HSE06 on r2SCAN geometries run on amorphous In-Zn oxide (In:Zn = 1:3), O atom (bonded to 1 In and 2 Zn; to 2 In and 2 Zn without the defect; 2.72 Å from the defect) at interstitial H (charge -1; as a hydroxyl; nearest metals Zn at 2.4 Å, Zn at 2.4 Å, In at 2.5 Å, In at 2.6 Å and Zn at 3.4 Å) (remark: such values missed their lab check; a learned potential made the glass; it may ionize in a larger cell; metals trap two of the electrons, and in HSE06 such forms are almost never as stable as charge +1) finished: ¹⁷O QCC (C_Q) = -2.67 MHz
r2SCAN+rVV10 with HSE06 band edges run on 2H-molybdenum diselenide, indium atom occupying a molybdenum lattice site (remark: this method missed its lab check) finished: (0/-) defect level above the top of the valence band = 0.52 eV, (0/-) defect level below the bottom of the conduction band = 0.87 eV
r2SCAN+rVV10 run on bare Nb(110) surface, surface Nb atom (bonded to 14 Nb; 2.2 Å below the surface's top heavy atom; one of 16 alike) finished: shortest Nb-Nb bond distance = 2.78 Å, upper end of the Nb–Nb bond-length range = 3.30 Å
r2SCAN + harmonic transition-state theory run on a Ga dangling bond (backed by three N) near the interface of SiO2 on the polar faces of GaN, 0.7 Å into the GaN from interface 1, the Ga face, (0001), of GaN against SiO2, total charge 0, reaction: Ga• + H2 → Ga-H + H (remark: one path at one site in one model; the released atom ends up bonded, not free; the reactants have a lower arrangement; only H's modes are counted; no tunnelling; not checked against measurements) finished: forward kinetic isotope effect, k_H/k_D, at 125 °C = 4.6, forward kinetic isotope effect, k_H/k_D, at 400 °C = 2.8